{"formula": "bare molybdenum (110) substrate", "case": "band of the S-C stretch of CH2 bonded to C and S (mixed with the skeletal bend at Mo bonded to 10 Mo and S; one mode per cell) at the reacting site after the step EtSH → SEt* + H* (EtSH dissociates at a bond to H), 1.1 nm² supercell", "xc": "PBEsol", "remark": "such values missed their lab check in r2SCAN+rVV10; the product may have lower forms", "band position (harmonic approximation) [cm-1]": 609}
{"formula": "N2H4* dissociation to 2 NH2* on the Rh(111) surface covered with 7.9 NH per nm²", "case": "1.01 nm² surface supercell", "xc": "rev-vdW-DF2", "remark": "not checked against measurements; the layer rearranges into a higher form than its reference, and a lower one may exist", "energy of reaction with all species adsorbed separately [eV]": -0.29}
{"formula": "InGaZnO4 (amorphous)", "case": "In atom (bonded to 6 O; 3.76 Å from the defect) at an O vacancy holding one H (charge -1; as H on metal; the missing O was bonded to 1 In, 1 Ga and 1 Zn; nearest metals In at 1.8 Å, Zn at 1.9 Å, Ga at 2.1 Å, In at 2.7 Å and In at 3.5 Å)", "xc": "LAK on r2SCAN geometries", "remark": "such values missed their lab check, which had only other elements; a learned potential made the glass; it may ionize in a larger cell; metals trap two of the electrons, and in HSE06 such forms are almost never as stable as charge +1", "¹¹⁵In quadrupole coupling C_Q (eQV_zz/h) [MHz]": 103}
{"formula": "gas-phase dissociative ionization e⁻ + Zr(OMe)4(OH2) → Zr(OMe)4⁺ + H2O + 2 e⁻", "xc": "B2GP-PLYP-D3(BJ)//ωB97X-D3(BJ)", "remark": "not checked against measurements", "thermochemical threshold E_th(0 K) [eV]": 9.42}
{"formula": "N4Si3", "sg": "P63/m", "case": "beta-Si3N4 lattice, stretched by the same strain along two orthogonal axes in (11-20), thickness free to change", "xc": "r2SCAN", "initial slope of the equibiaxial stress–strain curve [GPa]": 510}
{"formula": "a-SiO2 with a surface OH coverage of 4.1 per nm²", "case": "reaction [C4H9O3P]H* + Hf(NMe2)4 → [C4H9O3P]Hf(NMe2)3* + HNMe2 (Hf(NMe2)4 = tetrakis(dimethylamido)hafnium) at a full inhibitor layer of butylphosphonic acid (bound by BuPO3H2 + OH* → PC4H10O3* + H2O; 3.4 per nm²), 10 Pa gas pressure, 1.45 nm² cell", "xc": "transition-state theory on optB88-vdW//r2SCAN+rVV10", "remark": "not checked against measurements; from a constrained structure, not a true saddle; one patch of a glass that a learned potential made; the slab has a lower form; the top may be a constrained point on the way into the layer; with estimated vibrations", "Arrhenius parameter E_a for the rate constant from the adsorbed state at 250 °C [eV]": 0.27, "log10 of the first-order rate constant for reaction of the adsorbed species, in s⁻¹, at 250 °C": 7.7, "log10 of the reaction probability at 250 °C": -2.9}
{"formula": "monoclinic HfO2", "sg": "P21/c", "case": "interstitial Ti, charge +2, atom: O with 1 Ti at 1.93 Å and 3 Hf at 2.16 to 2.25 Å, 1.9 Å from the defect", "xc": "PBEsol ΔSCF on r2SCAN geometries", "remark": "such values missed their lab check; the ground state's spin is unsure", "ΔE_B(O 1s) relative to the same site in the perfect lattice [eV]": 1.06, "O 1s core-level shift with respect to the site-averaged pristine bulk value [eV]": 0.82}
{"formula": "OSG (SiCOH) with two methyl groups per three Si atoms (modeled as Si27C18O45H54)", "case": "one triplet O2 molecule, one amorphous cell, at the diffusion path's bottleneck, nearest atom 1.81 Å from its center in the gas-free matrix, minimum penetrant–matrix distance O–H 2.43 Å", "xc": "transition-state theory on r2SCAN+rVV10", "remark": "not checked against measurements; the glass is a bond-switching model; the search can miss sites where the gas takes an electron or reacts; what the saddle joins is unconfirmed; the top is approximate, as no saddle converged; uncertain by an order of magnitude or more; a real film may be far more permeable", "log10(P in mol/m/s/Pa) for the given cell, dilute-gas regime, 25 °C": -16.6, "log10(P in mol/m/s/Pa) for the given cell, dilute-gas regime, 200 °C": -15.6, "log10(P in mol/m/s/Pa) for the given cell, dilute-gas regime, 400 °C": -15.0}
{"formula": "diamond cubic Si", "sg": "Fd-3m", "case": "pair made of substitutional As and a N interstitial, charge +1, spin 1/2, about C1 symmetry, nucleus: Si with 4 Si at 2.37 to 2.46 Å, 3.3 Å from the atom with the most spin", "xc": "r2SCAN on HSE06 geometries", "remark": "this charge is never the stable one", "atomic spin population (Voronoi partitioning) [electrons]": 0.054}
{"formula": "wurtzite BeO", "case": "stress-free, single domain", "xc": "r2SCAN+rVV10", "clamped-ion e33 [C/m2]": -0.59, "internal-strain contribution to the piezoelectric constant e33 [C/m2]": 0.88, "unrelaxed-ion elastic constant C33 [GPa]": 525}
{"formula": "the first intermediate in the aqueous cleavage of the Si-Si bond of Si(OH)3-SiH3 (a cluster model of silicon) by HF2⁻ with NH4⁺", "case": "3 further explicit waters, etchant at 1 mol/L, its parts already together, associative path; at this point: adduct", "xc": "ωB97M-V/SMD//B3LYP-D4", "WBI of the Si–Si bond to the leaving group": 0.86, "IAO-derived charge of the silicon center [e]": 1.57, "IAO charge q(Si) of the leaving atom [e]": 0.25, "Wiberg bond index (WBI) for the new Si-F bond": 0.44}
{"formula": "bare Ir(111)", "case": "C atom (bonded to 3 H and C; one of 2 alike) of intact adsorbed AlMe2(OiPr), coverage 0.98 per nm²", "xc": "RPBE ΔSCF on r2SCAN+rVV10 geometries", "remark": "not checked against measurements; partly dissociated, with a bond stretched by over 18%", "core-level C 1s binding-energy shift (relative to C bonded to 3 H and C in gaseous AlMe2(OiPr), after adding the adsorbate-free surface's work function) [eV]": -0.51}